Computed values

* HfZr4N4 (space group I4/m), (001) surface: DFT-r2SCAN (remark: on (001), C next to Zr, H to Hf and Zr) r2SCAN dissociative adsorption energy of CH4 (adjacent fragments) -0.36 eV
* SmFe4Al8(1 0 0) (space group I4/mmm, No. 139): DFT-r2SCAN surface energy 1.60 J m⁻²